Calculated properties

According to r2SCAN, an In atom (bonded to 4 O at 2.01 to 2.12 Å) in a-InGaZnO4 (cooling rate 3 K/ps) (non-defective cell, melt-quench realization 2) (remark: such values missed their lab check, which had only other elements; a learned potential made the glass) has a ¹¹⁵In quadrupolar coupling constant C_Q of -297 MHz and an EFG tensor asymmetry of 0.86.